DFT results

Mg2 Te3 Zn1 (Cc) by r2SCAN+rVV10, with faces that a learned potential relaxed and DFT didn't -> 5 nm particle formation energy from slabs optimized with a machine learning potential rather than DFT -0.732 eV per atom
Ag2 Hg1 Pb1 Se3 Te1 (Cm) by r2SCAN+rVV10 -> elastic shear modulus 10 GPa, modulus of elasticity 28 GPa
Be1 Cd4 S5 (I-4), (210) slab by r2SCAN+rVV10 -> ionization potential 6.35 eV
CaTaRh2 (P4/mmm) by DFT (r2SCAN) -> ΔE_f -0.53 eV per atom
Mg2TeSe (I-42d) by the study of doping limits (r2SCAN+rVV10, against HSE06's band edges) -> n-type Fermi-level limit below E_C -0.39 eV, VBM-referenced Fermi energy at the hole-doping limit 0.38 eV, doping limit (lesser of n-type and p-type) -0.39 eV
Rh1 Ta5 (C2/m), hydrogen at an interstitial site by DFT (r2SCAN) -> binding energy E_b of one inserted H atom 0.07 eV, change in cell volume induced by one extra hydrogen atom 2.9 Å^3, net cell magnetic moment change ΔM for one added H atom 0.00 Bohr magnetons
Ag1 In1 S1 Se1 (I212121) by r2SCAN+rVV10 -> ΔE_f -0.52 eV per atom
gamma-lithium beryllium silicate by DFT (r2SCAN) -> density 2.65 g/cm^3, energy relative to competing phases 7 meV per atom, cohesive energy 5.70 eV per atom; vs expt.: Li2BeSiO4 (liberite, Pc): density = 2.688 g/cm³